Computed values

compound  space group  theory  remark  result
CsHo2Te3  P-6m2  DFT-r2SCAN  -  √⟨v_F²⟩ 4.61 10⁵ m/s; ratio of the second-smallest to the smallest plasma frequency 4.2
hexagonal YTlO₃  P6₃cm, no. 185  DFT-r2SCAN  without LO-TO splitting  highest Γ-point phonon frequency 586 1/cm